Calculated properties

Q: What does PET-OMat-S (machine-learned potential) give for Zn$_{2}$PtNi$_{3}$La$_{4}$ (Cm)?
A: The isotropic aggregate V$_{S}$ is 1.535 km s⁻¹ and the θ$_{D}$^el is 186.0 K.

Task: estimate the HSE result for Ag$_{3}$CaSi$_{2}$ (Cmmm).
Answer: calculated energy gap 0.0 eV

Q: What does LDA+SOC give for MgCaSbH (P4/nmm) (remark: without LO-TO splitting)?
A: The ω$_{max}$(Γ) is 815 1/cm.

Q: What does GGA-PBEsol give for MgGa2GeN4 (Pm)?
A: The total (electronic + ionic) dielectric constant is 10.